First-principles data

* SiO2/GaN (polar faces), O vacancy with added F (charge 0; spin moment 1 μB; 1.0 Å into the amorphous SiO2 from the interface at the Ga face (0001) of GaN; nearest its centre are F at 0.0 Å, Si at 1.7 Å and Ga at 2.1 Å) in a stack: PBEsol on HSE06 geometries (remark: atoms' shifts narrowly missed their lab check; one small model of the interface) initial-state N 1s binding-energy shift caused by the defect (one atom 3.0 Å from the defect's centre) 0.06 eV, initial-state O 1s binding-energy shift caused by the defect (one atom 3.2 Å from the defect's centre) 0.06 eV, initial-state Ga 2p binding-energy shift caused by the defect (one atom 3.3 Å from the defect's centre) 0.01 eV, initial-state Si 2p binding-energy shift caused by the defect (one atom 3.5 Å from the defect's centre) 0.11 eV, initial-state Ga 2p binding-energy shift caused by the defect (one atom 3.5 Å from the defect's centre) 0.23 eV, initial-state N 1s binding-energy shift caused by the defect (one atom 3.5 Å from the defect's centre) 0.09 eV
* Si3N4 on the polar faces of Al0.25Ga0.75N, interstitial H (charge +1; 5.1 Å into the Al0.25Ga0.75N from the interface at the N face (000-1) of Al0.25Ga0.75N; nearest its centre are H at 0.0 Å, N at 1.0 Å and Al at 2.0 Å) in a stack: PBEsol on HSE06 geometries (remark: atoms' shifts narrowly missed their lab check; one small model of the interface) initial-state N 1s binding-energy shift caused by the defect (mean over 2 atoms 2.7 Å from the defect's centre) 0.44 eV, initial-state N 1s binding-energy shift caused by the defect (mean over 2 atoms 3.1 Å from the defect's centre) 0.33 eV, initial-state Ga 2p binding-energy shift caused by the defect (mean over 2 atoms 3.2 Å from the defect's centre) 0.32 eV, initial-state N 1s binding-energy shift caused by the defect (one atom 3.2 Å from the defect's centre) 0.31 eV, initial-state N 1s binding-energy shift caused by the defect (one atom 3.3 Å from the defect's centre) 0.32 eV, initial-state Ga 2p binding-energy shift caused by the defect (one atom 3.4 Å from the defect's centre) 0.31 eV
* Al2O3/GaN(0001), Ga vacancy (charge 0; spin moment 3 μB; 6.1 Å into the GaN from the interface at the Ga face (0001) of GaN; nearest its centre are N at 2.0 Å, N at 2.2 Å and N at 2.2 Å) in a stack: PBEsol on HSE06 geometries (remark: atoms' shifts narrowly missed their lab check; one small model of the interface; the glass has partly ordered) initial-state N 1s binding-energy shift caused by the defect (one atom 2.0 Å from the defect's centre) -0.11 eV, initial-state N 1s binding-energy shift caused by the defect (mean over 2 atoms 2.2 Å from the defect's centre, the lower in value of 2 sorts there) 0.23 eV, initial-state N 1s binding-energy shift caused by the defect (one atom 2.2 Å from the defect's centre, the higher in value of 2 sorts there) 0.29 eV, initial-state Ga 2p binding-energy shift caused by the defect (one atom 3.1 Å from the defect's centre) -0.10 eV, initial-state Ga 2p binding-energy shift caused by the defect (mean over 9 atoms 3.2 Å from the defect's centre, the lower in value of 2 sorts there) -0.08 eV, initial-state Ga 2p binding-energy shift caused by the defect (mean over 2 atoms 3.2 Å from the defect's centre, the higher in value of 2 sorts there) -0.04 eV
* Si3N4 on Si(001), N dangling bond (backed by two Si) with added H (charge +2; 0.1 Å into the amorphous Si3N4 from the interface; nearest its centre are H at 0.5 Å, N at 0.5 Å and Si at 1.9 Å) in a stack: PBEsol on HSE06 geometries (remark: atoms' shifts narrowly missed their lab check; one small model of the interface; includes a wider rearrangement of the stack) initial-state N 1s binding-energy shift caused by the defect (one atom 3.8 Å from the defect's centre) 0.72 eV, initial-state Si 2p binding-energy shift caused by the defect (one atom 3.9 Å from the defect's centre) 0.36 eV, initial-state Si 2p binding-energy shift caused by the defect (one atom 4.0 Å from the defect's centre) 0.22 eV